compound & case & method & remark & E(+1/-1) − EV in terms of the 4H-SiC valence band edge [eV] \\
\hline
Si vacancy near the interface of SiO2 on the polar faces of 4H-SiC (model 4) & within the 4H-SiC layer, 3.8 Å from its C-polar (000-1) face adjoining SiO2 at interface 2, site bonded to 4 C & DFT-r2SCAN & one site in one model; a metastable level in HSE06; the defect moves or rebonds away from this site; the same calculation in HSE06 missed its lab check & 1.42 \\